Ta5Pd(110) surface (No. 123), 9.3 Å film; HISS (remark: doubtful: it includes the strain energy of another functional's geometry); surface energy: 2.7 J/m²
FeAsO4(100) surface (No. 31), 5.8 Å film; r2SCAN (remark: not the ground state); electron affinity: 6.4 eV
BaCaCu2Si2(11-20) surface (No. 164), 6.1 Å film; r2SCAN; surface energy: 1.0 J/m²
Ti4Cu3O12 (No. 204), hafnium-on-titanium substitution, 1 in 8; HSE12s; density of states within about 0.4 eV of the Fermi level: 0.279 states/eV per atom